DFT (r2SCAN) run on Mn2MoGeC (space group Cmcm) finished: density = 7.66 g/cm³, energy above competing phases = 75 meV/atom, cohesive energy = 4.81 eV/atom, states at Fermi level = 0.23 per eV per atom
DFT (r2SCAN) run on K3NaAg4N4O12F4 (0 1 0) surface (space group Pm) finished: surface energy = 0.17 J/m²
DFT (r2SCAN) run on Os2Sr2O7 (space group Fd-3m) finished: bulk modulus = 175 GPa
r2SCAN+U run on ZrScCoO5 (space group Cc) finished: formation energy = -2.93 eV per atom
hybrid DFT (HSE06) run on RhLaSe (space group P213) finished: calculated least direct gap = 0.71 eV, calculated band gap with spin-orbit coupling = 0.56 eV
r2SCAN+rVV10 run on Ga2GeS (space group I-42d) finished: net magnetic moment = 0.00 μB per atom
r2SCAN+rVV10 run on Fe3Mn4Sb3 (space group P-3m1) finished: largest atomic moment = 3.87 μB, magnetisation = 0.00 T, size of the spin polarisation at Fermi level = 5 %, lead of parallel spins over the best other order = -18 meV per magnetic atom
r2SCAN+rVV10 run on Ga2Te (space group Pm) finished: volume = 26.4 Å³ per atom